DFT results

(010)-oriented orthorhombic W2C surface, film thickness 6.0 Å by r²SCAN → density of states within about 0.2 eV of the Fermi level 0.618 states/eV per atom
(010)-oriented orthorhombic titanium tantalum silicide TiTaSi4 surface (space group Amm2), film thickness 5.3 Å by r2SCAN+SOC → density of states within about 0.2 eV of the Fermi level 0.600 states/eV per atom